Calculated properties

## MgZnO₂ [R3m], (112̄0) face, 8.0 Å film
AM05 results
ionization energy: 5.25 eV

## GaAl₃N₄ [P3m1], (112̄0) face, 7.8 Å film
HSE06@PBE results
ionization energy: 6.55 eV

## Si2CGe [R3m], (11-20) surface, 3.4 Å film
PBEsol results
ionization energy: 4.87 eV

## GaAlO₃ [R3c], (112̄0) face, 9.8 Å film
PW91 results
ionization energy: 7.13 eV

## HfZrO₄ [Pmmn], (010) face, 3.6 Å film
HSE06@PBE results
ionization energy: 7.41 eV

## beta-Ge3N4 [P63/m], (0001) surface, 4.6 Å film
PBEsol results
ionization energy: 6.14 eV

## beta-ZrNCl, isolated sheet, 2 layers
optB88-vdW results
ionization energy: 6.94 eV

## HfZr₂S₆ [P3̄m1], (112̄0) face, 7.0 Å film
LDA results
ionization energy: 5.86 eV

## La₂SO₆ [C2/c], (001) face, 11.9 Å film
PBE results
ionization energy: 4.73 eV

## ScInN₂ [P3m1], (112̄0) face, 7.1 Å film
HSEsol results
ionization energy: 5.33 eV

## hexagonal Y₂O₃ [P3̄m1], (0001) face, 5.9 Å film
LDA results
ionization energy: 6.77 eV

## CuInO2 [R3m], (11-20) surface, 5.2 Å film
PBE results
ionization energy: 4.53 eV